First-principles data

crystal  system  functional  remark  result
amorphous In-Ga-Zn oxide (In:Ga:Zn = 2:1:1)  Ga atom (bonded to 4 O at 1.80 to 1.91 Å), defect-free, quenched sample 3  r2SCAN with semicore states  such values missed their lab check; a learned potential made the glass  NQCC C_Q for Ga-71 23.6 MHz
amorphous InGaZnO4 (cooled at 270 K/ps)  Ga atom (bonded to 5 O; 3.77 Å from the defect) at an O vacancy holding two H (charge 0; as two H on metals; the missing O was bonded to 3 Zn; nearest metals Zn at 1.6 Å, Zn at 2.1 Å, Zn at 2.3 Å, Zn at 3.1 Å and In at 3.7 Å)  LAK on r2SCAN geometries  such values missed their lab check; a learned potential made the glass; the sign means little, as η is near 1  NQCC C_Q for Ga-71 17.0 MHz
amorphous 2:3:1 indium-gallium-zinc oxide  Ga atom (with a share of the trapped electrons; neighbours O at 1.95, 1.98 and 2.02 Å; nearest metal In at 2.84 Å; 4.28 Å from the defect) at an O vacancy holding one H (charge -1; as H on metal; the missing O was bonded to 1 In and 2 Ga; nearest metals Ga at 1.6 Å, Ga at 2.2 Å, In at 2.5 Å, Ga at 2.7 Å and Ga at 3.5 Å)  LAK on r2SCAN geometries  such values missed their lab check; a learned potential made the glass; it may ionize in a larger cell; metals trap two of the electrons, and in HSE06 such forms are almost never as stable as charge +1  NQCC C_Q for Ga-71 -20.7 MHz; electric field gradient asymmetry parameter 0.54
amorphous 2:2:1 indium-gallium-zinc oxide  Ga atom (bonded to 5 O; 3.86 Å from the defect) at interstitial H (charge +1; as a hydroxyl; nearest metals Ga at 2.5 Å, In at 2.7 Å, Ga at 2.8 Å, Zn at 2.8 Å and In at 2.9 Å)  r2SCAN meta-GGA  such values missed their lab check; a learned potential made the glass  NQCC C_Q for Ga-71 -4.1 MHz; electric field gradient asymmetry parameter 0.71
amorphous 1:3:6 indium-gallium-zinc oxide  Ga atom (bonded to 4 O; 2.62 Å from the defect) at interstitial H (charge +1; as a hydroxyl; nearest metals Ga at 2.4 Å, Zn at 2.4 Å, Ga at 2.6 Å, In at 2.9 Å and Ga at 3.1 Å)  LAK on r2SCAN geometries  such values missed their lab check; a learned potential made the glass  NQCC C_Q for Ga-71 -16.2 MHz
amorphous Ga$_{2}$O$_{3}$ (a-Ga$_{2}$O$_{3}$)  Ga atom (bonded to 5 O; to 4 O without the defect; 2.51 Å from the defect) at interstitial H (charge -1; as a hydroxyl; nearest metals Ga at 2.5 Å, Ga at 2.5 Å, Ga at 2.6 Å, Ga at 2.7 Å and Ga at 2.7 Å)  HSE06 on r2SCAN geometries  such values missed their lab check; a learned potential made the glass; metals trap two of the electrons, and in HSE06 such forms are almost never as stable as charge +1; includes a lasting rearrangement of the glass  NQCC C_Q for Ga-71 -15.6 MHz
amorphous In-Ga-Zn oxide (In:Ga:Zn = 1:3:2)  Ga atom (bonded to 4 O; 3.37 Å from the defect) at interstitial H (charge -1; as a hydroxyl; nearest metals Zn at 2.4 Å, In at 2.7 Å, Ga at 2.7 Å, Zn at 2.7 Å and In at 2.8 Å)  r2SCAN meta-GGA  such values missed their lab check; a learned potential made the glass; metals trap two of the electrons, and in HSE06 such forms are almost never as stable as charge +1; includes a lasting rearrangement of the glass  NQCC C_Q for Ga-71 20.2 MHz; electric field gradient asymmetry parameter 0.32
amorphous 1:4:1 indium-gallium-zinc oxide  Ga atom (bonded to 5 O; 3.81 Å from the defect) at interstitial H (charge +1; as a hydroxyl; nearest metals Ga at 2.3 Å, Zn at 2.5 Å, Ga at 2.5 Å, Ga at 2.5 Å and Zn at 2.8 Å)  HSE06 on r2SCAN geometries  such values missed their lab check; a learned potential made the glass  NQCC C_Q for Ga-71 9.5 MHz
amorphous indium-gallium oxide (3:1 In:Ga)  Ga atom (bonded to 5 O at 1.81 to 2.12 Å), quenched, defect-free, sample ID 1  HSE06 on r2SCAN geometries  such values missed their lab check; a learned potential made the glass; the sign means little, as η is near 1  NQCC C_Q for Ga-71 -20.1 MHz
amorphous 3:1:1 indium-gallium-zinc oxide  Ga atom (bonded to 4 O; 3.38 Å from the defect) at interstitial H (charge +1; as a hydroxyl; nearest metals In at 2.4 Å, In at 2.8 Å, Zn at 2.8 Å, In at 2.8 Å and In at 2.9 Å)  LAK on r2SCAN geometries  such values missed their lab check; a learned potential made the glass  NQCC C_Q for Ga-71 23.1 MHz
amorphous 2:1:2 indium-gallium-zinc oxide  Ga atom (bonded to 4 O; 2.33 Å from the defect) at interstitial H (charge +1; as a hydroxyl; nearest metals Ga at 2.3 Å, Ga at 2.3 Å, Zn at 2.7 Å, In at 2.8 Å and Zn at 3.0 Å)  LAK on r2SCAN geometries  such values missed their lab check; a learned potential made the glass  NQCC C_Q for Ga-71 -13.0 MHz
amorphous gallium-zinc oxide (2:1 Ga:Zn)  Ga atom (bonded to 4 O; 2.44 Å from the defect) at an O vacancy holding one H (charge -1; as H on metal; the missing O was bonded to 2 Ga and 2 Zn; nearest metals Ga at 1.1 Å, Ga at 1.7 Å, Zn at 2.5 Å, Ga at 3.2 Å and Zn at 3.4 Å)  r2SCAN meta-GGA  such values missed their lab check; a learned potential made the glass; metals trap two of the electrons, and in HSE06 such forms are almost never as stable as charge +1; includes a lasting rearrangement of the glass  NQCC C_Q for Ga-71 21.2 MHz; electric field gradient asymmetry parameter 0.61
amorphous 3:2:1 indium-gallium-zinc oxide  Ga atom (bonded to 4 O; to 5 O without the defect; 2.32 Å from the defect) at an O vacancy (charge +2; the missing O was bonded to 2 In and 1 Ga; nearest metals In at 2.2 Å, Ga at 2.3 Å, In at 2.6 Å, In at 3.0 Å and Ga at 3.4 Å)  r2SCAN meta-GGA  such values missed their lab check; a learned potential made the glass  NQCC C_Q for Ga-71 -12.3 MHz; electric field gradient asymmetry parameter 0.12
amorphous 4:1:1 indium-gallium-zinc oxide  Ga atom (bonded to 5 O; 3.76 Å from the defect) at interstitial H (charge -1; as a hydroxyl; nearest metals In at 2.3 Å, Zn at 2.4 Å, In at 2.6 Å, In at 2.7 Å and In at 3.4 Å)  HSE06 on r2SCAN geometries  such values missed their lab check; a learned potential made the glass; it may ionize in a larger cell; metals trap two of the electrons, and in HSE06 such forms are almost never as stable as charge +1; includes a lasting rearrangement of the glass  NQCC C_Q for Ga-71 16.6 MHz
amorphous gallium-zinc oxide (5:1 Ga:Zn)  Ga atom (bonded to 5 O at 1.89 to 1.97 Å) (the higher in coupling of 2 such), quenched, defect-free, sample ID 1  r2SCAN meta-GGA  such values missed their lab check; a learned potential made the glass  NQCC C_Q for Ga-71 13.6 MHz; electric field gradient asymmetry parameter 0.56
amorphous 5:1:3 indium-gallium-zinc oxide  Ga atom (bonded to 5 O; 3.87 Å from the defect) at an O vacancy holding two H (charge 0; as two H on metals; the missing O was bonded to 3 In and 1 Zn; nearest metals In at 1.9 Å, In at 2.5 Å, In at 2.5 Å, Zn at 2.6 Å and In at 3.6 Å)  LAK on r2SCAN geometries  such values missed their lab check; a learned potential made the glass  NQCC C_Q for Ga-71 -18.0 MHz
amorphous 1:2:1 indium-gallium-zinc oxide  Ga atom (bonded to 4 O; to 5 O without the defect; 2.19 Å from the defect) at an O vacancy holding two H (charge +2; as one H on metal and a hydroxyl; the missing O was bonded to 1 In, 2 Ga and 1 Zn; nearest metals Ga at 1.7 Å, Ga at 2.2 Å, In at 2.4 Å, Zn at 2.5 Å and Zn at 3.6 Å)  r2SCAN meta-GGA  such values missed their lab check; a learned potential made the glass; the sign means little, as η is near 1  NQCC C_Q for Ga-71 18.6 MHz; electric field gradient asymmetry parameter 0.99
amorphous indium-gallium oxide (1:1 In:Ga)  Ga atom (bonded to 4 O at 1.80 to 1.86 Å), quenched, defect-free, sample ID 1  r2SCAN with semicore states  such values missed their lab check; a learned potential made the glass  NQCC C_Q for Ga-71 -22.8 MHz
amorphous indium-gallium oxide (1:5 In:Ga)  Ga atom (neighbours O at 1.88, 1.88, 1.93 and 1.97 Å; H at 1.69 Å; nearest metal Ga at 2.79 Å; 1.69 Å from the defect) at interstitial H (charge -1; as H on metal; nearest metals Ga at 1.7 Å, Ga at 1.8 Å, Ga at 2.3 Å, Ga at 2.8 Å and In at 3.3 Å)  r2SCAN meta-GGA  such values missed their lab check; a learned potential made the glass; usually not the lowest form at this charge  NQCC C_Q for Ga-71 16.5 MHz; electric field gradient asymmetry parameter 0.30
amorphous 3:1:2 indium-gallium-zinc oxide  Ga atom (bonded to 5 O at 1.83 to 2.25 Å), quenched, defect-free, sample ID 7  LAK on r2SCAN geometries  such values missed their lab check; a learned potential made the glass  NQCC C_Q for Ga-71 -23.9 MHz
amorphous 1:1:2 indium-gallium-zinc oxide  Ga atom (bonded to 4 O at 1.82 to 1.90 Å), quenched, defect-free, sample ID 4  LAK on r2SCAN geometries  such values missed their lab check; a learned potential made the glass  NQCC C_Q for Ga-71 20.6 MHz
amorphous 4:2:3 indium-gallium-zinc oxide  Ga atom (bonded to 4 O; 2.52 Å from the defect) at interstitial H (charge -1; as H on metal; nearest metals Zn at 1.7 Å, In at 2.0 Å, Ga at 2.5 Å, Zn at 3.0 Å and In at 3.1 Å)  HSE06 on r2SCAN geometries  such values missed their lab check; a learned potential made the glass; usually not the lowest form at this charge; includes a lasting rearrangement of the glass  NQCC C_Q for Ga-71 -8.4 MHz
amorphous indium-gallium oxide (1:2 In:Ga)  Ga atom (with a share of the trapped electrons; neighbours O at 1.87, 1.87 and 1.89 Å; nearest metal In at 2.49 Å; 1.61 Å from the defect) at an O vacancy (charge 0; the missing O was bonded to 1 In and 2 Ga; nearest metals Ga at 1.6 Å, Ga at 1.8 Å, In at 2.2 Å, Ga at 3.2 Å and Ga at 3.5 Å)  r2SCAN meta-GGA  such values missed their lab check; a learned potential made the glass; the sign means little, as η is near 1  NQCC C_Q for Ga-71 16.4 MHz; electric field gradient asymmetry parameter 0.96